Simulation summary

Formula  Symmetry  Functional  Minimum Rh–Br interatomic distance [Å]
RhBr3  No. 163  r2SCAN+rVV10  2.48